F5 Pd1 Zn1 [C2/c] by r²SCAN -> net moment 0.0 μB per atom
iron thiogallate (FeGa2S4) [I-4] by r²SCAN -> net moment 0.0 μB per atom
Cr1 Fr2 S2 [Ibam] by r²SCAN+rVV10 -> net moment 0.0 μB per atom
As2 Sb2 Sc5 [Cmce] by r²SCAN -> net moment 0.3 μB per atom
N1 Pd1 Ti1 Zr2 [P4/mmm] by r²SCAN -> net moment 0.2 μB per atom
La2Fe2Ge2C [C2/m] by r²SCAN -> net moment 0.0 μB per atom
Ru1 Si2 Y2 [C2/m] by r²SCAN -> net moment 0.1 μB per atom
La2AgAs [Cmcm] by r²SCAN+rVV10 -> net moment 0.1 μB per atom
Zr2IrAu [P4/mmm] by r²SCAN -> net moment 0.1 μB per atom
CoNi2Ga6 [P-3m1] by r²SCAN -> net moment 0.0 μB per atom
Cr1 Mo2 [P-3m1] by r²SCAN -> net moment 0.0 μB per atom
Tl2AcMnO6 [P1] by r²SCAN -> net moment 0.0 μB per atom
CeInOSe2 [P4/nmm] by r²SCAN -> net moment 0.0 μB per atom
Cr1 In1 Mn1 Se3 [Cmcm] by r²SCAN -> net moment 0.2 μB per atom
Na2 Pu1 Se4 Ti1 [P2/m] by r²SCAN -> net moment 0.8 μB per atom
Hg2 La3 [I4/mmm] by r²SCAN -> net moment 0.3 μB per atom
Cu1 F6 Li1 Pd1 [Pc] by r²SCAN+U -> net moment 0.0 μB per atom
Ag2 In1 Y8 [C2/m] by r²SCAN -> net moment 0.1 μB per atom
CaY2Co [P4/mmm] by r²SCAN -> net moment 0.0 μB per atom
Bi1 Co1 La4 [C2/m] by r²SCAN -> net moment 0.0 μB per atom
Cl6 Pu1 V1 [C2/m] by r²SCAN+U+rVV10 -> net moment 0.9 μB per atom
F6 Mg1 Mn1 Tl2 [Fm-3m] by r²SCAN+U -> net moment 0.0 μB per atom
Gd1 In1 Se3 Zn1 [Cmcm] by r²SCAN+rVV10 -> net moment 0.0 μB per atom
Eu1 H4 Mg1 [Cmc21] by r²SCAN -> net moment 1.2 μB per atom